Compound & Symmetry & Case & Method & Calculated Eg^dir [eV] & experimental value \\
\hline
2H-SiC & P63mc & (10-10) surface, 5.3 Å film, hydrogen-capped & HSE06@PBE & 4.593 & bulk SiC (3C, F-43m): smallest direct gap 5.8 eV (X5v-X1c critical point transition, assigned with band calculation, reflectivity) \\